Computed values

Task: estimate the rev-vdW-DF2//r²SCAN+rVV10 result for bis(cyclopentadienyl)ruthenium adsorbed on β-Si3N4(0001) with 6.0 Cl and 6.0 NH per nm² (1.50 nm² cell) (remark: not checked against measurements).
Answer: molecular adsorption energy (negative if bound) -0.39 eV